Computed values

| compound | system | functional | remark | ΔΔE_ads vs. clean surface (positive = weaker binding) [eV] |
|---|---|---|---|---|
| OH adsorbed on Mo(321) precovered with 1.2 PhEt per nm² | 1.67 nm² cell, PhEt: ethylbenzene | rev-vdW-DF2 | this method missed its lab check on clean surfaces; the clean surface's cell may differ in width | 0.03 |
| SiH2Cl2 adsorbed on Si-terminated Mo3Si(110) precovered with 8.9 Si per nm² | 1.35 nm² cell | r2SCAN+rVV10//rev-vdW-DF2 | the same calculation in rev-vdW-DF2 missed its lab check on clean surfaces; an adsorbed state may be short-lived; it binds differently on the clean surface | 1.23 |